Simulation summary

Within r2SCAN (CP2K, on a learned potential's structure, mesh: 2), Si hopping along Si⁰-Si²⁺-O at a Si(001)/SiO2 interface, model A (entry 20: Si-Si 2.36 Å, Si-O-Si 139°) is found to have a formation energy (reference: atom in c-Si) of 4.65 eV.